First-principles data

crystal; symmetry; system; theory; remark; result
Si; Fd-3m; Re on Si's site at the perfect 60° dislocation, Burgers vector 1/2⟨110⟩, line along ⟨110⟩, glide plane (111), core structure: glide set, with a 5/7 ring and its core atoms paired along the line, one defect per 15.4 Å of line; HSE06 on r2SCAN geometries; the same calculation in r2SCAN missed its lab check; "Eb to the dislocation (q = -1, Eb > 0 attractive) 1.17 eV; Eb to the dislocation (q = 0, Eb > 0 attractive) 1.16 eV"
Ti(NMe2)4 adsorbed on bare rutile SnO2(110); -; undissociated, 0.78 molecules/nm²; rev-vdW-DF2//r2SCAN+rVV10; "not checked against measurements; depends on the slab's thickness; at best metastable, as a reacted form is lower in r2SCAN+rVV10"; E_ads (negative for stable adsorption) -1.96 eV
individual In atom on the (100) surface of Au; -; -; transition-state theory on RPBE with r2SCAN+rVV10's prefactor; "the same calculation in r2SCAN+rVV10 missed its lab check on barriers; the prefactor is assumed, and may be tenfold off"; "rate constant kex(25 °C) per path for exchange with a surface atom 1.1e+09 s⁻¹; rate constant kex(100 °C) per path for exchange with a surface atom 5.4e+09 s⁻¹; rate constant kex(250 °C) per path for exchange with a surface atom 3.2e+10 s⁻¹; rate constant kex(400 °C) per path for exchange with a surface atom 8.5e+10 s⁻¹"
a Si dangling bond (backed by three O) near the interface of SiO2 on Si(110); -; 4.3 Å into the amorphous SiO2 from interface 2, total charge 0, reaction: Si-H + H2O → Si-OH + H2; r2SCAN + harmonic transition-state theory; "one path at one site in one model; may include a change elsewhere in the stack; only H's modes are counted; no tunnelling; not checked against measurements"; "reverse-rate isotope ratio, H over D, at T = 125 °C 1.7; reverse-rate isotope ratio, H over D, at T = 400 °C 1.8"
HfZrO4; Pc; N on O's site next to Sc on Hf's site, polar orthorhombic phase, Hf and Zr in alternate (001) planes, charge +1, spin 1/2, on the O site with 2 Hf and 1 Zr at a mean 2.11 Å, about C1 symmetry, nucleus: Zr with 6 O at 2.04 to 2.24 Å and 1 N at 2.21 Å, 2.21 Å from the atom with the most spin; HSE06; "the isotropic part is numerically unsure by about 3 MHz; the isotropic part lacks core polarization"; ⁹¹Zr isotropic hyperfine coupling constant 8.01 MHz
(Li, Ti)-codoped w-AlN with Li on 2.08% and Ti on 4.17% of cation sites; -; zero external stress, single Al45Ti2LiN48 SQS cell, concerted ferroelectric switching via layered hexagonal geometry; r2SCAN+rVV10; not checked against measurements; "activation barrier for ferroelectric switching 177.1 meV per formula unit; end-point energy difference of the switching path (final minus initial) at fixed dopant arrangement -1.1 meV per formula unit; Psp (half the switching charge along c) 132.8 μC cm⁻²"
AlCpCl2(ads) → AlCl2(ads) + C5H5(ads) on Al/Ru-terminated RuAl (110); -; -; harmonic transition-state theory on rev-vdW-DF2; "this method missed its lab check on barriers; an adsorbate's ring lies on the surface, and has nearly left its metal"; "log10 of the rate constant of the forward reaction in s⁻¹ at 200 °C 9.0; log10 of the rate constant of the forward reaction in s⁻¹ at 300 °C 9.8; log10 of the rate constant of the forward reaction in s⁻¹ at 400 °C 10.4"
SiO2(101) (α-cristobalite, 4.9 single silanols/nm²); -; band of the umbrella of CH3 bonded to C (one mode per cell) at the reacting site after the step O-SiMe3* + ZnEt2 → O-ZnEt* + SiMe3Et (earlier: SiMe3(NMe2) binds at O-H and loses NMe2 as HNMe2), simulation cell of 1.6 nm²; rev-vdW-DF2; "not checked against measurements; the product may have lower forms"; IR intensity per cell with the field normal to the surface 0.3 km/mol